Computed values

As measured, CdSiP2 (I-42d) has a band gap of 2.2 eV (chalcopyrite, 298 K). When CdSiP2 in I-42d is calculated with r2SCAN+rVV10, the calculated E_gap is 1.53 eV.

When RbKCuP in Pbcm is calculated with r2SCAN, the ε_elec from r2SCAN is 5.68.

When BaCu₅Se₄ in I4̄, #82 is calculated with r2SCAN, the crystallographic density Dx is 6.54 g/cm3, the energy above the lowest-energy combination of other phases is 16 meV atom⁻¹, the cohesive energy is 3.77 eV/atom and the electronic density of states at the Fermi level N(EF) is 0.39 per eV per atom.

When BeGa₂Se₄ in I4̄, #82 is calculated with HSE06+D3, the calculated E_gap is 2.96 eV.